Simulation summary

Formula; Space group; Theory; Result
V3Se4; P63/m; r²SCAN; "mean Bader charge (V) 1.32 e; mean Bader charge (Se) -0.99 e"
C₁₀H₁₆N₄O₅; #15; r2SCAN+rVV10; "mean Bader charge (C) 0.73 e; mean Bader charge (H) 0.28 e; mean Bader charge (O) -1.27 e; mean Bader charge (N) -1.37 e"
Co₃GeN; #63; r²SCAN; "mean Bader charge (Co) 0.44 e; mean Bader charge (Ge) -0.07 e; mean Bader charge (N) -1.25 e"
SrMo₂O₄(AsO₄)₂; #14; r²SCAN; "mean Bader charge (Sr) 1.75 e; mean Bader charge (Mo) 2.83 e; mean Bader charge (As) 2.86 e; mean Bader charge (O) -1.09 e"
uranium zirconium selenide UZrSe₄; #12; r2SCAN+rVV10; "mean Bader charge (U) 1.94 e; mean Bader charge (Zr) 2.04 e; mean Bader charge (Se) -0.99 e"
intermetallic La₅Pd₂In₁₉; #123; r²SCAN; "mean Bader charge (La) 1.24 e; mean Bader charge (Pd) -0.88 e; mean Bader charge (In) -0.23 e"
calcium magnesium oxide Ca₃MgO₄; #47; r²SCAN; "mean Bader charge (Ca) 1.51 e; mean Bader charge (Mg) 1.74 e; mean Bader charge (O) -1.57 e"
TlTaWO6; Ima2; r²SCAN; "mean Bader charge (Tl) 0.87 e; mean Bader charge (Ta) 3.06 e; mean Bader charge (W) 3.15 e; mean Bader charge (O) -1.18 e"
KCdAsBr₆; #149; r2SCAN+rVV10; "mean Bader charge (K) 0.85 e; mean Bader charge (Cd) 1.10 e; mean Bader charge (As) 1.08 e; mean Bader charge (Br) -0.51 e"
copper iron aluminum selenide CuFeAlSe₄; #91; r²SCAN; "mean Bader charge (Cu) 0.48 e; mean Bader charge (Fe) 0.93 e; mean Bader charge (Al) 2.23 e; mean Bader charge (Se) -0.91 e"
C6H14S2Te; P-1; r2SCAN+rVV10; "mean Bader charge (C) -0.03 e; mean Bader charge (H) 0.02 e; mean Bader charge (Te) 0.59 e; mean Bader charge (S) -0.37 e"
yttrium actinium sulfide Y₂AcS₄; #63; r²SCAN; "mean Bader charge (Y) 1.92 e; mean Bader charge (Ac) 2.01 e; mean Bader charge (S) -1.46 e"